Calculated properties

Q: What does PET-OMat-S (machine-learned potential) give for Co2IrPtAl12 [Pm]?
A: The volume is 15.2 Å³ per atom.

Q: What does MACE-MPA-0 (machine-learned potential) give for KAuC2 [C2/m]?
A: The volume is 24.4 Å³ per atom.